Computed values

Compound, Symmetry, Functional, Average electron effective mass [mₑ]
Ge3SO6, P21/m, mBJ, 1.58